Task: estimate the r2SCAN+rVV10 result for Sc4Bi3 (space group I-43d).
Answer: calculated electronic band gap 0.00 eV

Task: estimate the HSE06 hybrid DFT result for Sn4TeS3 (space group Pm).
Answer: calculated electronic band gap 0.74 eV